Crystal  Space group  System  Method  Energy difference ΔE with respect to the unstrained lattice [meV atom⁻¹]  Uniaxial normal stress (compression negative) [GPa]
rutile SnO$_2$  P4$_2$/mnm  uniaxial [001] strain of +1%  rigid-ion Morse (force field)  1.297  3.450